## wurtzite Ga0.75Sc0.25N with La on 16.7% of the cation sites, stress-free, one quasi-random Ga28Sc12La8N48 cell, single domain
HSE results
remark: not checked against measurements
elastic tensor component C11: 215 GPa
elastic tensor component C12: 120 GPa
elastic tensor component C13: 110 GPa
elastic tensor component C33: 210 GPa
elastic tensor component C44: 60 GPa

## 2H-WSe2 (P63/mmc), interstitial H
r2SCAN+rVV10 with HSE06 band edges results
remark: not checked against measurements
zero-phonon line for hole capture in charge state 0: 1.17 eV
lattice relaxation energy for hole capture by the 0 charge state: 0.19 eV
average phonon energy ⟨ħω⟩ for hole trapping at a defect of charge 0: 27 meV
Huang–Rhys factor (lower bound) for hole capture in the 0 charge state: 6.9
classical barrier for nonradiative hole capture in charge state 0: 1.29 eV
emission bandwidth at 300 K for hole capture by a center of charge 0: 0.24 eV